Formula & Space group & Case & Functional & Remark & Result \\
\hline
ZrTi2NiSi4 & Pm & - & DFT-PBEsol & - & density of states N(E) averaged over approximately EF ± 0.4 eV 0.569 states/eV per atom \\
LaCuZn2Ge & Imm2 & - & SOGGA & - & density of states N(E) averaged over approximately EF ± 0.4 eV 0.378 states/eV per atom \\
YLu & P-6m2 & SL with (m, n) = (1, 1) & WC & - & density of states N(E) averaged over approximately EF ± 0.4 eV 1.641 states/eV per atom \\
Sc6HfZr & P-1 & 2 + 2 superlattice & DFT-PBEsol & doubtful: the average over energy may be far from the value at the Fermi level itself, and can even change the other way & density of states N(E) averaged over approximately EF ± 0.4 eV 1.490 states/eV per atom \\
Ba2CuZn4Ge3 & P-4m2 & - & DFT (LDA) & - & density of states N(E) averaged over approximately EF ± 0.4 eV 0.347 states/eV per atom \\
Nb2S & P4/nmm & - & HSE06+D3(BJ) & - & density of states N(E) averaged over approximately EF ± 0.4 eV 0.420 states/eV per atom \\
In8TeSeS2 & Pmm2 & SL with (m, n) = (1, 1) & OFR2 & doubtful & density of states N(E) averaged over approximately EF ± 0.4 eV 0.268 states/eV per atom \\
SrCaGe2N2 & P4mm & SL with (m, n) = (1, 1) & DFT (LDA) & - & density of states N(E) averaged over approximately EF ± 0.4 eV 0.175 states/eV per atom \\
Zr2CoNiGe2 & P21/c & SL with (m, n) = (2, 2) & DFT-PBEsol & - & density of states N(E) averaged over approximately EF ± 0.4 eV 0.658 states/eV per atom; G_Hill 90.17 GPa; Young's modulus E in the Hill approximation 230.1 GPa; polycrystalline Poisson's ratio ν (Hill average) 0.276; longitudinal sound velocity vl (polycrystalline) 5.978 km/s; transverse sound velocity vt of the polycrystalline aggregate 3.326 km/s \\
CrMoP2 & P-6m2 & SL with (m, n) = (2, 2) & vdW-DF2 & - & density of states N(E) averaged over approximately EF ± 0.4 eV 0.561 states/eV per atom \\
Nb2NiRu & Pmma & SL with (m, n) = (2, 2) & DFT-PBEsol & - & density of states N(E) averaged over approximately EF ± 0.4 eV 0.957 states/eV per atom \\
TiVMo2Se4Te4 & P3m1 & SL with (m, n) = (1, 1) & DFT (LDA) & - & density of states N(E) averaged over approximately EF ± 0.4 eV 0.488 states/eV per atom; spin polarization near EF -9.09 %; largest on-site spin moment 0.712 μ_B \\
Fe3AlSi2 & P4/mmm & - & DFT-PBEsol & - & density of states N(E) averaged over approximately EF ± 0.4 eV 0.655 states/eV per atom \\
Ag2CuNiIn4 & P-6m2 & SL with (m, n) = (2, 2) & WC & - & density of states N(E) averaged over approximately EF ± 0.4 eV 0.414 states/eV per atom \\
CaMgCu2 & P4/mmm & - & DFT-PBEsol & - & density of states N(E) averaged over approximately EF ± 0.4 eV 0.435 states/eV per atom \\
Nb2Co2SiGe & P21/m & SL with (m, n) = (2, 2) & DFT-PBEsol & - & density of states N(E) averaged over approximately EF ± 0.4 eV 0.577 states/eV per atom \\